Computed values

LDA gives Ca2SrCuO4 (Cmmm) a N(E) within ~0.2 eV of EF of 0.082 states/eV per atom.
LAK gives Ti6In2N (P4/mmm) a N(E) within ~0.2 eV of EF of 1.093 states/eV per atom.
WC predicts that PtMo₃B₄ (Pmmm) has a N(E) within ~0.2 eV of EF of 0.492 states/eV per atom.
PBEsol predicts that NbPbS₃ (Pm3̄m) has a N(E) within ~0.2 eV of EF of 0.374 states/eV per atom, a VRH shear modulus G of 23.68 GPa, a VRH-averaged elastic modulus E of 65.70 GPa, an elastic constant C11 of 159.6 GPa, an elastic constant C12 of 66.04 GPa and an elastic constant C44 of 14.45 GPa.
SCAN gives Sn₃Au₂ (P6₃/mmc) a N(E) within ~0.2 eV of EF of 0.402 states/eV per atom.
LDA gives VTiGe₂Si₂ (F222) a N(E) within ~0.2 eV of EF of 0.355 states/eV per atom.
HSE06 gives Ni₅Zn (Cmmm) a N(E) within ~0.2 eV of EF of 0.342 states/eV per atom, a spin polarization P close to the Fermi level of -43.14 % and a largest single-site spin moment (m_max) of 0.790 μ_B.
r2SCAN predicts that ordered Sn₀.₅Ge₁.₅C (P3m1) has a N(E) within ~0.2 eV of EF of 0.116 states/eV per atom.
r2SCAN predicts that Cu₃AuSr₄ (Pmm2) (with the lattice vectors of Ca₄AuCu₃) has a N(E) within ~0.2 eV of EF of 0.529 states/eV per atom.
LDA (VWN) predicts that IrFe₄Ti (F4̄3m) (↑↑↓↓) has a N(E) within ~0.2 eV of EF of 1.630 states/eV per atom, a largest single-site spin moment (m_max) of 1.192 μ_B and a relative energy ΔE (FM start = 0) of 75.81 meV per Fe atom.
TASK predicts that Al₂Os₃Mn (Cmmm) (at 8 GPa) has a N(E) within ~0.2 eV of EF of 0.485 states/eV per atom, a spin polarization P close to the Fermi level of 11.62 % and a largest single-site spin moment (m_max) of 3.268 μ_B.
PBEsol+D3(BJ) predicts that Al₂Cd₂O₄Se (P3̄m1) has a N(E) within ~0.2 eV of EF of 0.090 states/eV per atom.
r2SCAN gives TiSn (P63/mmc) a N(E) within ~0.2 eV of EF of 0.434 states/eV per atom.
HISS predicts that Bi₅InSr₂ (Cmmm) (+2.25% [100]/[010] shear strain) (remark: doubtful: it relaxed to a cell whose proportions differ from the given one's by over 8%) has a N(E) within ~0.2 eV of EF of 0.401 states/eV per atom, a strain energy Es of 1.558 meV per atom and a shear stress τ of 0.720 GPa.
PBEsol predicts that CuRu₄Ta₃ (Pmmm) (uniaxial strain ∥ [001]: +2%, transverse dimensions constant) has a N(E) within ~0.2 eV of EF of 0.346 states/eV per atom, a strain energy Es of 6.446 meV per atom and a tension-positive uniaxial stress of 7.117 GPa.
r2SCAN gives Cu₂SiTe₄ (I4̄2m) a N(E) within ~0.2 eV of EF of 0.624 states/eV per atom.